First-principles data

YNi₄Sb₂ (100) surface (No. 136), thickness t = 3.7 Å by optPBE-vdW (remark: doubtful: it includes the strain energy of another functional's geometry) => surface energy 1.34 J/m²
LaAuCu₂ (112̄0) surface (No. 160), thickness t = 8.6 Å by MACE-MPA-0 (machine-learned potential) => surface energy 0.91 J/m²